Task: estimate the HSE06 result for F on O's site next to Hf on Al's site in theta-Al2O3 (C2/m) (charge -1, spin 1/2, on the O site with 3 Al at a mean 1.83 Å and the Al site with 6 O at a mean 1.93 Å, about C1 symmetry, nucleus: Al with 5 O at 1.85 to 2.03 Å, 2.86 Å from the atom with the most spin) (remark: the isotropic part lacks core polarization).
Answer: isotropic ²⁷Al hyperfine coupling a 256 MHz and axial ²⁷Al hyperfine coupling b (A∥ = a + 2b) 14.3 MHz